DFT results

Task: estimate the r²SCAN+U+V result for hausmannite (manganese(II,III) oxide) (element: Mn).
Answer: mean U_LR (r2SCAN) 6.32 eV and r2SCAN linear-response inter-site V averaged over the ligands 0.92 eV